Simulation summary

Calculations on the reaction AlH2(Cp)* → AlH2* + (Cp)* on Al-terminated NiAl(100) with r2SCAN+rVV10//rev-vdW-DF2 (remark: the same calculation in rev-vdW-DF2 missed its lab check; the barrier may be far too high, as the top wasn't joined to the reactant; no saddle, as the path falls straight to the products) yield a barrier along the proposed path, relative to the gas-phase reactant of -3.27 eV.
Calculations on the reaction SiH3N(CH3)2* → SiH2N(CH3)2* + H* on Si-terminated CoSi2(111) precovered with 5.4 Co per nm² (1.12 nm² cell) with rev-vdW-DF2 (remark: this method missed its lab check on clean surfaces' barriers; no saddle was found on the path) yield a barrier along the proposed path, relative to the gas-phase reactant of -2.97 eV.
Calculations on the surface reaction CH₃Br_ads → CH₃_ads + Br_ads on HfN(100), Hf/N termination with rev-vdW-DF2 (remark: this method missed its lab check; no saddle, as the path falls straight to the products; a reactant or product has no intact minimum) yield a barrier along the proposed path, relative to the gas-phase reactant of -0.71 eV.
With r2SCAN+rVV10//rev-vdW-DF2, we obtain for the reaction I2* → 2 I* on N-terminated ε-TaN(10-11) (remark: the same calculation in rev-vdW-DF2 missed its lab check; no saddle, as the path falls straight to the products; a reactant or product has no intact minimum) a barrier along the proposed path, relative to the gas-phase reactant of -1.14 eV.
With RPBE//rev-vdW-DF2, we obtain for the reaction SiH3CH3* → SiH2CH3* + H* on Si-terminated NbSi2(10-12) precovered with 9.1 Cl per nm² (1.53 nm² cell) (remark: the layer has a lower arrangement that the search missed; the surface itself rearranges; the layer rearranges into a higher form than its reference, and a lower one may exist; the search may have missed a lower arrangement of the layer; may include a further rebuilding of the surface; the barrier may be far too high, as the top wasn't joined to the reactant; getting through the layer probably has a higher barrier; no saddle, as the path falls straight to the products) a barrier along the proposed path, relative to the gas-phase reactant of 1.07 eV.
Calculations on HCOOH(ads) → COOH(ads) + H(ads) on Ru(0001) at a C₂H₅ precoverage of 4.9 nm⁻² (1.02 nm² cell) with optB88-vdW//rev-vdW-DF2 (remark: the same calculation in rev-vdW-DF2 missed its lab check on clean surfaces' barriers; the layer has a lower arrangement that the search missed; the search may have missed a lower arrangement of the layer; the barrier may be far too high, as the top wasn't joined to the reactant; any barrier to entering the layer is left out; no saddle, as the path falls straight to the products) yield a barrier along the proposed path, relative to the gas-phase reactant of -0.39 eV.
With rev-vdW-DF2, we obtain for MoO₂Cl₂(ads) → MoOCl₂(ads) + O(ads) on Mo(321) at a NH precoverage of 12.6 nm⁻² (1.11 nm² cell) (remark: this method missed its lab check on clean surfaces' barriers; the barrier may be far too high, as the path may not begin at the reactant's lowest pose; the layer rearranges into a higher form than its reference, and a lower one may exist; the barrier may be far too high, as the top wasn't joined to the reactant; no saddle, as the path falls straight to the products) a barrier along the proposed path, relative to the gas-phase reactant of -2.78 eV.
With r2SCAN+rVV10//rev-vdW-DF2, we obtain for the reaction SiH3N(CH3)2* → N(CH3)2* + SiH3* on Ru/Si-terminated CsCl-type RuSi(110) precovered with 6.2 CO per nm² (0.97 nm² cell) (remark: the same calculation in rev-vdW-DF2 missed its lab check on clean surfaces' barriers; the surface itself rearranges; no saddle was found on the path) a barrier along the proposed path, relative to the gas-phase reactant of -1.10 eV and a change in energy of the proposed path's highest point on going from the clean to the covered surface, both measured from the gas of 0.07 eV.